Simulation summary

Compound & Symmetry & System & Method & Remark & Result \\
\hline
a-In–Ga–Zn–O with cation ratio In:Ga:Zn = 10:1:1 & - & O atom (bonded to 3 In at 2.06 to 2.09 Å), defect-free, quenched sample 3 & HSE06 on r²SCAN geometries & such values missed their lab check; a learned potential made the glass & quadrupole coupling C_Q of ¹⁷O 5.02 MHz \\
β-Ga₂O₃ & C2/m & point defect Cr_{Ga}, charge 0, spin 3/2, on the Ga site with 6 O at a mean 2.00 Å, about Cs symmetry, nucleus: Ga with 4 O at 1.83 to 1.87 Å, 3.41 Å from the atom with the most spin, mean of 2 alike & PBEsol on HSE06 geometries & - & quadrupole coupling eQVzz/h of ⁶⁹Ga 15.0 MHz; net spin on the atom (in its Voronoi cell) 0.002 electrons \\
Ru(CO)₅ on Ru/Si-terminated RuSi(110) (CsCl prototype) & - & - & r²SCAN+rVV10//rev-vdW-DF2 & the same calculation in rev-vdW-DF2 missed its lab check on binding energies & harmonic free energy of adsorption at 10 Pa (200 °C) -0.79 eV; harmonic free energy of adsorption at 10 Pa (300 °C) -0.51 eV; harmonic free energy of adsorption at 10 Pa (400 °C) -0.22 eV \\
rock salt GaN with Ti on 18.8% of the cation sites and compensating vacancies on 6.25% of the cation sites & - & stress-free, one quasi-random Ga36Ti9N48 cell & r²SCAN+rVV10 & this method missed its lab check & energy relative to the wurtzite phase 480.3 meV per formula unit \\
single Ir adatom on the Mo(211) surface & - & - & RPBE & the same calculation in r2SCAN+rVV10 missed its lab check on barriers & hopping diffusion barrier in the easiest direction 0.524 eV; hopping diffusion barrier in the second easiest direction 1.395 eV; barrier for exchange with a surface atom 1.254 eV \\
aqueous cleavage of the Si-Si bond of SiH(OSiH3)(SiH3)-SiH3 (a cluster model of silicon's native oxide) by HF & - & 3 further explicit waters, etchant at 1 mol/L, associative path & ωB97M-V/SMD//B3LYP-D4 & this method missed its lab check & Gibbs energy of the reactant complex relative to the separated reactants (25 °C) 31.3 kJ/mol; Gibbs energy of the first transition state relative to the separated reactants (Si-F forms and 2 H transfers, 25 °C) 52.4 kJ/mol; Gibbs energy of the intermediate relative to the separated reactants (adduct, 25 °C) 43.6 kJ/mol; Gibbs energy of the second transition state relative to the separated reactants (Si-Si breaks and 2 H transfers, 25 °C) 86.4 kJ/mol; Gibbs energy of the product complex relative to the separated reactants (25 °C) -84.2 kJ/mol \\
TiO₂ (rutile phase, 8-f.u. supercell, 2 Ti replaced with Zr) & - & one quasi-random cell, stress-free, space group P1 & r²SCAN+rVV10 & not checked against measurements & effective coordination number of Zr 6; largest displacement of Zr from its ideal site 0.05 Å; largest displacement of O from its ideal site 0.14 Å \\
atomic N adsorbed on bare anatase TiO2(101) & - & coverage 0.86 per nm² & HSE06-D3//r²SCAN+rVV10 & not checked against measurements & adsorption energy (negative if bound) -1.68 eV; adsorption energy (against half a free N2 molecule) 3.23 eV \\
Ru(0001) (clean surface) & - & reaction [C5H6O2]H* + Ru(EtCp)2 → [C5H6O2]Ru(EtCp)* + EtCpH (Ru(EtCp)2 = bis(ethylcyclopentadienyl)ruthenium) at a full inhibitor layer of acetylacetone (enol) (bound by Hacac → C5H7O2* + ½ H2; 2.5 per nm²), less one molecule per cell,, 1.57 nm² cell & rev-vdW-DF2//r²SCAN+rVV10 & not checked against measurements & reaction energy (from the separated reactants to the adsorbed products) 0.45 eV; reaction energy (from the separated reactants to the separated products) -0.04 eV \\
h-BN & P6₃/mmc & V_{N}-Hᵢ, at the measured lattice, charge -1, spin 1/2, about Cs symmetry, nucleus: B with 3 N at 1.42 to 1.43 Å, 2.39 Å from the atom with the most spin & r²SCAN on HSE06 geometries & in a test radical the isotropic part was over 25% off the all-electron value & isotropic ¹¹B hyperfine coupling a 8.73 MHz; axial ¹¹B hyperfine coupling b (A∥ = a + 2b) 3.47 MHz \\
single-layer GeSe with the SnS-type structure & - & at +2% strain along the armchair axis with the other axis held, relaxed from a polar start & HSE06 on r²SCAN+rVV10 geometries & not checked against measurements & valence band maximum relative to the vacuum above (at 0.76 of the way from Γ to X) -5.260 eV; conduction band minimum relative to the vacuum above (at 0.76 of the way from Γ to Y) -3.214 eV \\
OH-terminated amorphous HfO₂ (6.7 OH nm⁻²) & - & reaction C6H6N* + H* → aniline at a full inhibitor layer of aniline (bound by aniline + OH* → C6H6N* + H2O; 4.2 per nm²), 1.19 nm² cell & r²SCAN+rVV10 & this method missed its lab check on layers' densities and losses; one patch of a glass that a learned potential made; other bonds change too & reaction energy (to the separated products) 1.11 eV; desorption energy of the gaseous product 1.49 eV \\
*CH₃CHCH₂ → *CH₃CHCH + *H on the Al/Ni-terminated NiAl(110) facet & - & - & RPBE//rev-vdW-DF2 & not checked against measurements & reaction energy (each species adsorbed separately) 0.31 eV \\
a-In–Ga–Zn–O with cation ratio In:Ga:Zn = 4:2:3 & - & O atom (neighbours Ga at 1.94 Å (which has 5 O), Ga at 2.00 Å (5 O), In at 2.18 Å (5 O), In at 2.22 Å (6 O)), defect-free, quenched sample 1, 1 eV broadening, energy scale calibrated to ZnO's measured peak & r²SCAN with a full core hole & such values missed their lab check; a learned potential made the glass & onset of the O K-edge absorption (where the cross-section reaches 0.25 Mb) 532.24 eV; centroid of the O K-edge absorption (over 528 to 548 eV) 538.92 eV; peak energy of the O K-edge absorption (1st of 4 peaks) 534.0 eV; peak energy of the O K-edge absorption (2nd of 4 peaks) 537.8 eV; peak energy of the O K-edge absorption (3rd of 4 peaks) 541.0 eV; peak energy of the O K-edge absorption (4th of 4 peaks) 547.1 eV \\
Hf atom adsorbed on the Al-terminated (101) surface of D0_22 Al₃Hf & - & ideal cut, lowest-energy termination & r²SCAN + transition-state theory with r²SCAN vibrations & this method missed its lab check on pure metals' adatoms; its lowest form is Hf on Al's site plus Al adatom; may include the magnetism of the slab's underside; uses lower magnetic states in which it wasn't relaxed & log10 of the defect's own diffusion coefficient in cm²/s at 300 °C (along [010]) -11.1; log10 of the surface mass-transport diffusivity δD in cm³/s at 100 °C (along [010], stoichiometric crystal) -41.8; log10 of the surface mass-transport diffusivity δD in cm³/s at 300 °C (along [010], stoichiometric crystal) -31.0; log10 of the surface mass-transport diffusivity δD in cm³/s at 400 °C (along [010], stoichiometric crystal) -28.0 \\
N_O in low-density a-InGaZnO₄ (4.75 g/cm³) & - & charge +1, as N bonded to an O, with O bonded to Ga at 1.91 Å, In at 2.33 Å, and N bonded to Ga at 1.96 Å, In at 2.22 Å, In at 2.31 Å & DFT-r2SCAN & a learned potential made the glass & O-N bond length 1.509 Å; highest harmonic wavenumber of the defect's atoms, with the host held 815 cm-1; Bader charge of that O -0.92 e; Bader charge of that N -0.87 e \\
beta-Si3N4 & P63/m & P on Si's site, net spin 1 μB at charge -2 and 0 μB at charge -3 & DFT-HSE06 & it has rearranged away from the named sites; one charge is never the lowest (negative U); such values missed their lab check & emission width at 0 K (hole capture at charge -3) 0.64 eV \\
polar orthorhombic (Pca21) HfO2 with Al on 3.12% of the cation sites and Ta on 3.12% of the cation sites & - & stress-free, one quasi-random Hf30AlTaO64 cell, uniform polarization reversal through the tetragonal structure & HSE06 on r²SCAN+rVV10 geometries & the tetragonal structure is distorted & calculated band gap (at the transition state) 5.6 eV \\
[La(OH)₄(H₂O)₃]⁻ dissolved in water & - & capped trigonal prismatic, singlet & B3LYP-D4/C-PCM with 12 explicit outer waters & - & mean bond length from La to hydroxide 2.488 Å; mean bond length from La to water 2.757 Å; number of hydrogen bonds donated to the outer waters 9; number of hydrogen bonds accepted from the outer waters 11 \\
CuAu-ordered GaAlAs2 & P-4m2 & interstitial W, an ordered alloy, in the growth that favours it most, with chemical potentials relative to the elements of 0 eV for W & r²SCAN with HSE06 band edges & a lower state may be missing; not checked against measurements & formation energy with Fermi level at valence band top (charge +2) 3.27 eV; formation energy with Fermi level at valence band top (charge +1) 3.70 eV; formation energy with Fermi level at valence band top (charge 0) 4.62 eV; formation energy with Fermi level in mid gap 4.62 eV \\
GaAs & - & point defect B_{Ga}, neutral, 1e20 defects/cm³ & r²SCAN + T-matrix and Boltzmann transport & this method missed its lab check & lattice thermal conductivity at 300 K (with only the defect's mass change) 35.2 W/(m K); lattice thermal conductivity at 300 K (with only the defect's force-constant change) 33.7 W/(m K) \\
cyclo-C(CO)CCHCHCH adsorption structure on Pt(111) & - & - & rev-vdW-DF2 & - & shortest bond from adsorbate C to surface Pt 1.96 Å; O-C bond length within the adsorbate 1.20 Å; longest C-C bond length within the adsorbate 1.50 Å \\
Ni₃CdN & Pm3̄m & r2SCAN structure & LAK + Boltzmann transport with a constant mean free path & not checked against measurements & transverse orbital magnetoresistance Δρ/ρ (averaged over three axes, with field times mean free path at 100 T nm) 1.1 %; transverse orbital magnetoresistance Δρ/ρ (averaged over three axes, with field times mean free path at 1000 T nm) 27 %; longitudinal orbital magnetoresistance Δρ/ρ (averaged over three axes, with field times mean free path at 100 T nm) 0.40 %; longitudinal orbital magnetoresistance Δρ/ρ (averaged over three axes, with field times mean free path at 1000 T nm) 7.0 % \\
gallium zinc oxide (amorphous, 1 Ga per 1 Zn) & - & O atom (bonded to 3 Zn; 2.57 Å from the defect) at interstitial H (charge -1; as H on metal; nearest metals Zn at 1.7 Å, Zn at 1.9 Å, Zn at 2.3 Å, Zn at 2.8 Å and Zn at 3.0 Å) & LAK on r²SCAN geometries & such values missed their lab check; a learned potential made the glass; usually not the lowest form at this charge; includes a lasting rearrangement of the glass & quadrupole coupling C_Q of ¹⁷O 3.77 MHz \\
the aqueous cleavage of the Ti-N bond of Ti(NH2)3-NHTi(NH2)3 (a cluster model of a nitrogen-rich nitride of Ti) by HF with H3O⁺ & - & 3 further explicit waters, etchant at 1 mol/L, its parts already together, a path on which the metal first binds the new group & ωB97M-V/SMD//B3LYP-D4 & this method missed its lab check; the vibrations don't confirm a saddle; a lower path may exist; the metal has fewer neighbors than in many solids, so may react far more easily than its film; the metal may hold too few waters; ωB97M-V's barriers on metals are below measured ones; forms with a further bridge, which can be much lower, were left out & Gibbs energy barrier at 25 °C (largest rise from the reactants or any minimum reached first) 124.9 kJ/mol; log10 of the Eyring rate per bond in s⁻¹ (25 °C, 1 mol/L of preassociated etchant) -9.1 \\
OH-terminated amorphous SiO₂ (4.1 OH nm⁻²) & - & reaction O-[C4H12NSi]* + Ti(NMe2)4 → O-Ti(NMe2)3* + [C4H12NSi]NMe2 (Ti(NMe2)4 = tetrakis(dimethylamido)titanium) at a full inhibitor layer of bis(dimethylamino)dimethylsilane (bound by SiMe2(NMe2)2 + H* → SiC4H12N* + C2H7N; 2.1 per nm²), 1.45 nm² cell & rev-vdW-DF2//r²SCAN+rVV10 & not checked against measurements; one patch of a glass that a learned potential made; the slab has a lower form & reaction energy (from the separated reactants to the adsorbed products) 0.80 eV; reaction energy (from the separated reactants to the separated products) -0.18 eV \\
alpha-SnO & P4/nmm & interstitial H, charge +1, atom: Sn with 3 O at 2.12 to 2.19 Å, 4.1 Å from the defect & r²SCAN ΔSCF & such values missed their lab check, which had only other elements & core-level Sn 3d binding-energy shift (relative to the perfect crystal) 0.20 eV; initial-state part of the Sn 3d shift (relative to the perfect crystal) 0.41 eV; final-state (screening) part of the Sn 3d shift (relative to the perfect crystal) -0.21 eV \\
cyclo[CH(SiI₃)CHCHCHCH]* -> cyclo[CH(SiI₂)CHCHCHCH]* + I* on Si-terminated NbSi₂(101̄2) & - & - & rev-vdW-DF2 & not checked against measurements; a bond is so stretched that an adsorbate may be little more than its pieces & reaction energy (each species adsorbed separately) -1.77 eV \\
the gas-phase dissociative electron attachment e⁻ + Zn(NEt2)2 → Zn(NEt2) + NEt2⁻ & - & - & r²SCAN-D4//ωB97X-D3(BJ) & not checked against measurements & thermochemical threshold energy at 0 K 2.33 eV \\
Si-O bond breaking by HF(aq) in SiO₂ modeled as a SiF₃-OSiF₃ cluster & - & 3 further explicit waters, etchant at 1 mol/L, an alternative to the lowest path found, associative path & r²SCAN-D4/SMD//B3LYP-D4 & this method missed its lab check; rough, as a constrained structure stands in for a saddle & Gibbs energy barrier at 25 °C (largest rise from the reactants or any minimum reached first) 25.2 kJ/mol \\
vacuum-separated Hf₀.₅Zr₀.₅O₂ (100) slab containing 6 cation layers and constructed from the monoclinic structure (space group P21/c) & - & Hf and Zr in alternate planes, with 2 NH3 taken up on each face per 27 Å² cell & LDA on r²SCAN+rVV10 geometries & not checked against measurements & surface energy (mean of both faces, relative to the crystal and free NH3 at 0 K) 0.1 J/m²; energy relative to the bulk monoclinic (P21/c) phase and free NH3 at 0 K 22.8 meV per cation; energy change from the bare film (per NH3 taken up, negative if favorable) -1.574 eV \\
amorphous In-Ga-Zn oxide (In:Ga:Zn = 1:3:2) & - & O atom (bonded to 1 In and 3 Zn; 3.08 Å from the defect) at an O vacancy holding two H (charge +2; as one H on metal and a hydroxyl; the missing O was bonded to 2 Ga and 1 Zn; nearest metals Ga at 1.7 Å, Zn at 1.9 Å, Ga at 2.5 Å, Ga at 3.1 Å and In at 3.5 Å) & LAK on r²SCAN geometries & such values missed their lab check; a learned potential made the glass & quadrupole coupling C_Q of ¹⁷O 1.77 MHz \\